| crystal | case | functional | remark | result |
|---|---|---|---|---|
| carbon-doped AlSb (F-43m) with a dopant concentration of 5.4×10²⁰ atoms/cm³ (3.12% of the aluminum replaced) | periodic array of neutral dopants, at the undoped r2SCAN+rVV10 lattice, no spin-orbit coupling | LAK on r²SCAN geometries | not checked against measurements | calculated mean energy of the majority-spin impurity band in the gap (above the valence band edge) 0.63 eV; calculated bottom of the majority-spin impurity band in the gap (above the valence band edge) 0.26 eV; calculated top of the majority-spin impurity band in the gap (above the valence band edge) 0.71 eV; filling of the majority-spin impurity band in the gap 94 %; share on C of the majority-spin impurity band in the gap 16 %; share on C's neighbors of the majority-spin impurity band in the gap 49 % |
| AlN (hexagonal, P63mc) with 2.78% Ge occupancy on the Al site (1.3×10²¹ cm⁻³) | periodic array of neutral dopants, at the undoped r2SCAN lattice, no spin-orbit coupling | r²SCAN | not checked against measurements | calculated mean energy of the majority-spin impurity band in the gap (above the valence band edge) 3.83 eV; calculated bottom of the majority-spin impurity band in the gap (above the valence band edge) 3.63 eV; calculated top of the majority-spin impurity band in the gap (above the valence band edge) 3.92 eV; filling of the majority-spin impurity band in the gap 100 %; share on Ge of the majority-spin impurity band in the gap 34 %; share on Ge's neighbors of the majority-spin impurity band in the gap 50 % |